Calculated properties

compound  space group  method  result
orthorhombic AlGa4Sb4As  Imm2, No. 44  PBEsol  formation energy -0.13 eV per atom
tetragonal Pd3W2Nb  P4/mmm, No. 123  vdW-DF3-opt2  volume 15.4 Å³ per atom
tetragonal CuF  I4/mmm, No. 139  r²SCAN+rVV10  density 6.002 g/cm³; mean distance to the nearest neighbour 2.142 Å; lattice constant a 3.001 Å; lattice constant c 10.14 Å; mean distance from the Cu site to its first shell of neighbours 2.142 Å
triclinic NaSe  P-1, No. 2  r²SCAN  theoretical band gap 1.35 eV
orthorhombic Cd2Zn2SSe2Te  Amm2, No. 38  HSE06  theoretical band gap 1.36 eV
rhombohedral AuK3SeS  R3c, No. 161  PBEsol  shear modulus (Hill average) 8.69 GPa; Young's modulus (Hill average) 22.79 GPa; highest zone-centre vibration of the computed cell 343.3 cm⁻¹; energy of mixing from K3AuSe2 and K3AuS2 in the R-3c structure 1.901 meV/atom; Poisson's ratio (Hill average) 0.311; longitudinal speed of sound in a polycrystal 2.956 km/s
monoclinic Cs2GeS3  C2/m, No. 12  PET-MAD-S 1.6 (machine-learned potential)  volume 34.6 Å³ per atom
hexagonal CuIn  P63/mmc, No. 194  PET-OMat-S (machine-learned potential)  lowest optical phonon at the zone centre (negative if imaginary) 94.79 cm⁻¹